DFT results

Task: estimate the DFT-r2SCAN result for Ta substituting for Rh at the Σ3 (111)[1-10] symmetric tilt grain boundary in CsCl-type RhAl (substituting on the most compressed Rh site, one solute atom per 0.61 nm²) (remark: not checked against measurements).
Answer: E_seg vs. substitutional solute in bulk RhAl (E_seg < 0: segregation favored) -0.82 eV